Calculated properties

We ran DFT (r2SCAN) on Zr₃GeO₈ [I4̄2m] and found that its highest principal lattice thermal conductivity (LTC) at 600 K from an r2SCAN phonon BTE calculation is 2.79 W/m-K.

When SrAl₄O₇ [C2/c] is calculated with DFT (r2SCAN), the highest principal lattice thermal conductivity (LTC) at 600 K from an r2SCAN phonon BTE calculation is 5.94 W/m-K.

We ran DFT (r2SCAN) on ZrGe2O6 [P-31m] and found that its highest principal lattice thermal conductivity (LTC) at 600 K from an r2SCAN phonon BTE calculation is 8.44 W/m-K.

When Y3ScO6 [R-3] is calculated with DFT (r2SCAN), the highest principal lattice thermal conductivity (LTC) at 600 K from an r2SCAN phonon BTE calculation is 6.17 W/m-K.

We ran DFT (r2SCAN) on cooperite (PtS) (temperature: 600) and found that its highest principal lattice thermal conductivity (LTC) at 600 K from an r2SCAN phonon BTE calculation is 33.32 W/m-K, its average LTC at 600 K excluding isotope scattering, from r2SCAN Boltzmann transport calculations is 33.73 W/m-K, its fractional four-phonon contribution to the inverse lifetime of heat-carrying phonons at 600 K from Boltzmann transport theory at the r2SCAN level is 16.8 %, its κ-weighted median phonon MFP (r2SCAN, BTE, 600 K) is 79.0 nm, its κph,a (600 K, r2SCAN BTE) is 33.32 W/m-K and its lattice thermal conductivity along the b axis at 600 K (BTE, r2SCAN) is 33.32 W/m-K.

When Si (temperature: 600) is calculated with DFT (r2SCAN), the highest principal lattice thermal conductivity (LTC) at 600 K from an r2SCAN phonon BTE calculation is 67.38 W/m-K, the average LTC at 600 K excluding isotope scattering, from r2SCAN Boltzmann transport calculations is 68.98 W/m-K, the fractional four-phonon contribution to the inverse lifetime of heat-carrying phonons at 600 K from Boltzmann transport theory at the r2SCAN level is 14.7 %, the κ-weighted median phonon MFP (r2SCAN, BTE, 600 K) is 138.9 nm, the κph,a (600 K, r2SCAN BTE) is 67.38 W/m-K and the lattice thermal conductivity along the b axis at 600 K (BTE, r2SCAN) is 67.38 W/m-K.

When MgAl₁₀O₁₆ [R3m] is calculated with DFT (r2SCAN), the highest principal lattice thermal conductivity (LTC) at 600 K from an r2SCAN phonon BTE calculation is 11.80 W/m-K.

We ran DFT (r2SCAN) on hexagonal CaAl₂O₄ (temperature: 600) and found that its highest principal lattice thermal conductivity (LTC) at 600 K from an r2SCAN phonon BTE calculation is 1.91 W/m-K, its average LTC at 600 K excluding isotope scattering, from r2SCAN Boltzmann transport calculations is 1.88 W/m-K, its fractional four-phonon contribution to the inverse lifetime of heat-carrying phonons at 600 K from Boltzmann transport theory at the r2SCAN level is 22.5 %, its κ-weighted median phonon MFP (r2SCAN, BTE, 600 K) is 4.1 nm, its κph,a (600 K, r2SCAN BTE) is 1.85 W/m-K and its lattice thermal conductivity along the b axis at 600 K (BTE, r2SCAN) is 1.85 W/m-K.

When Sr₅P₈ [C2/m] is calculated with DFT (r2SCAN), the highest principal lattice thermal conductivity (LTC) at 600 K from an r2SCAN phonon BTE calculation is 1.24 W/m-K.

When GaGeO₃ [P3̄1m] is calculated with DFT (r2SCAN), the highest principal lattice thermal conductivity (LTC) at 600 K from an r2SCAN phonon BTE calculation is 13.09 W/m-K.